Computed values

Within r²SCAN+SOC, La2AuAs2O (space group No. 12) (remark: The undoped crystal's own electrons and holes change the coefficient by 10 μV/K or more up to 10¹⁹ per cm³ at 300 K, up to 10²⁰ at 600 K and up to 10²⁰ at 900 K, and the second set's often at heavier doping and lower temperature too. Those values, of which some even have their sign reversed, hang on the gap, and on giving electrons and holes the same relaxation time. r2SCAN usually makes a gap too narrow. HSE06 gives these bands a gap of 0.27 eV) is found to have a thermopower S (undoped, best-conducting direction, 300 K) of -200 μV K⁻¹, a thermopower S (undoped, best-conducting direction, 600 K) of -116 μV K⁻¹, a thermopower S (undoped, best-conducting direction, 900 K) of 116 μV K⁻¹, a S (undoped, second-best conducting axis, 300 K) of 182 μV K⁻¹, a S (undoped, second-best conducting axis, 600 K) of 127 μV K⁻¹ and a S (undoped, second-best conducting axis, 900 K) of -75 μV K⁻¹.
zinc gallium tin antimonide (ZnGaSnSb3) (space group No. 44) was studied in r²SCAN+SOC (remark: The undoped crystal's own electrons and holes change the coefficient by 10 μV/K or more up to 10¹⁹ per cm³ at 300 K, up to 10²⁰ at 600 K and up to 10²⁰ at 900 K, and the second set's often at heavier doping and lower temperature too. Those values, of which some even have their sign reversed, hang on the gap, and on giving electrons and holes the same relaxation time. r2SCAN can close a real gap), where its undoped Seebeck coefficient at 300 K equals -85 μV K⁻¹, its undoped Seebeck coefficient at 600 K equals -107 μV K⁻¹ and its undoped Seebeck coefficient at 900 K equals -96 μV K⁻¹.
lithium ytterbium aluminum fluoride (LiYbAlF6) (space group No. 163) was studied in r²SCAN+SOC (remark: The undoped crystal's own electrons and holes change the coefficient by 10 μV/K or more up to 10²¹ per cm³ at 300 K, up to 10²¹ at 600 K and up to 10²¹ at 900 K, and the second set's often at heavier doping and lower temperature too. Those values, of which some even have their sign reversed, hang on the overlap, and on giving electrons and holes the same relaxation time. r2SCAN can close a real gap. HSE06 gives these bands a gap of 2.28 eV; The holes are so heavy that they may hop rather than move in bands, which the calculation assumes), where its Seebeck coefficient along a at zero doping and T = 300 K equals -38 μV K⁻¹, its Seebeck coefficient along a at zero doping and T = 600 K equals -49 μV K⁻¹, its Seebeck coefficient along a at zero doping and T = 900 K equals -59 μV K⁻¹, its Sc (undoped, 300 K) equals -34 μV K⁻¹, its Sc (undoped, 600 K) equals -56 μV K⁻¹ and its Sc (undoped, 900 K) equals -63 μV K⁻¹.
Within HSE06+SOC, wurtz-stannite Ag2CdGeS4 is found to have a Seebeck coefficient along a at zero doping and T = 900 K of -487 μV K⁻¹, a Seebeck coefficient along b at zero doping and T = 900 K of -856 μV K⁻¹ and a Sc (undoped, 900 K) of -867 μV K⁻¹.
Within r²SCAN+SOC, mercury tin selenide (HgSnSe) (space group No. 156) (remark: The undoped crystal's own electrons and holes change the coefficient by 10 μV/K or more up to 10²⁰ per cm³ at 300 K, up to 10²¹ at 600 K and up to 10²¹ at 900 K, and the second set's often at heavier doping and lower temperature too. Those values, of which some even have their sign reversed, hang on the overlap, and on giving electrons and holes the same relaxation time. r2SCAN can close a real gap. HSE06 gives these bands no gap) is found to have an undoped Seebeck coefficient at 300 K of -14 μV K⁻¹, an undoped Seebeck coefficient at 600 K of -25 μV K⁻¹ and an undoped Seebeck coefficient at 900 K of -33 μV K⁻¹.
Within r²SCAN+SOC, silver thiophosphate (space group No. 218) (remark: The undoped crystal's own electrons and holes change the coefficient by 10 μV/K or more up to 10¹⁸ per cm³ at 900 K, and the second set's often at heavier doping and lower temperature too. Those values hang on the gap, and on giving electrons and holes the same relaxation time. r2SCAN usually makes a gap too narrow. HSE06 gives these bands a gap of 1.86 eV) is found to have an undoped Seebeck coefficient at 900 K of -376 μV K⁻¹.
1T-zirconium disulfide was studied in r²SCAN+SOC (remark: The undoped crystal's own electrons and holes change the coefficient by 10 μV/K or more up to 10¹⁸ per cm³ at 900 K, and the second set's often at heavier doping and lower temperature too. Those values hang on the gap, and on giving electrons and holes the same relaxation time. r2SCAN usually makes a gap too narrow. HSE06 gives these bands a gap of 1.66 eV), where its undoped Seebeck coefficient at 600 K equals -66 μV K⁻¹ and its undoped Seebeck coefficient at 900 K equals -55 μV K⁻¹.
Within HSE06+SOC, lead tin telluride (PbSnTe2) (space group No. 166) is found to have a Seebeck coefficient along a at zero doping and T = 300 K of 11 μV K⁻¹, a Seebeck coefficient along a at zero doping and T = 600 K of 20 μV K⁻¹, a Seebeck coefficient along a at zero doping and T = 900 K of 28 μV K⁻¹, a Sc (undoped, 300 K) of 9 μV K⁻¹, a Sc (undoped, 600 K) of 24 μV K⁻¹ and a Sc (undoped, 900 K) of 36 μV K⁻¹.
Within r²SCAN+SOC, SrGe3S4 (space group No. 6) (remark: The undoped crystal's own electrons and holes change the coefficient by 10 μV/K or more up to 10¹⁸ per cm³ at 900 K, and the second set's often at heavier doping and lower temperature too. Those values hang on the gap, and on giving electrons and holes the same relaxation time. r2SCAN usually makes a gap too narrow. HSE06 gives these bands a gap of 1.19 eV) is found to have an undoped Seebeck coefficient at 600 K of -409 μV K⁻¹ and an undoped Seebeck coefficient at 900 K of -260 μV K⁻¹.
barium indium phosphide (BaIn2P2) (space group No. 11) was studied in r²SCAN+SOC (remark: The undoped crystal's own electrons and holes change the coefficient by 10 μV/K or more up to 10¹⁹ per cm³ at 900 K, and the second set's often at heavier doping and lower temperature too. Those values hang on the gap, and on giving electrons and holes the same relaxation time. r2SCAN usually makes a gap too narrow. HSE06 gives these bands a gap of 0.96 eV), where its thermopower S (undoped, best-conducting direction, 600 K) equals -491 μV K⁻¹, its thermopower S (undoped, best-conducting direction, 900 K) equals -356 μV K⁻¹, its S (undoped, second-best conducting axis, 600 K) equals 36 μV K⁻¹, its S (undoped, second-best conducting axis, 900 K) equals 158 μV K⁻¹, its undoped Seebeck coefficient along the third-best conducting direction at 600 K equals 611 μV K⁻¹ and its undoped Seebeck coefficient along the third-best conducting direction at 900 K equals 415 μV K⁻¹.
Ge4Te3S (space group No. 13) was studied in r²SCAN+SOC (remark: The undoped crystal's own electrons and holes change the coefficient by 10 μV/K or more up to 10¹⁸ per cm³ at 600 K and up to 10¹⁹ at 900 K, and the second set's often at heavier doping and lower temperature too. Those values hang on the gap, and on giving electrons and holes the same relaxation time. r2SCAN usually makes a gap too narrow. HSE06 gives these bands a gap of 0.65 eV), where its undoped Seebeck coefficient at 300 K equals 173 μV K⁻¹, its undoped Seebeck coefficient at 600 K equals 108 μV K⁻¹ and its undoped Seebeck coefficient at 900 K equals 83 μV K⁻¹.
Within HSE06+SOC, ZnSnSbAs (space group No. 160) is found to have an undoped Seebeck coefficient at 300 K of -4 μV K⁻¹, an undoped Seebeck coefficient at 600 K of -84 μV K⁻¹ and an undoped Seebeck coefficient at 900 K of -90 μV K⁻¹.